First-principles data

compound; symmetry; theory; mixing energy relative to Cs4AsI and Rb4AsI in the R-3m structure [meV atom⁻¹]
CsRb7As2I2; Pm, No. 6; r2SCAN; 6.119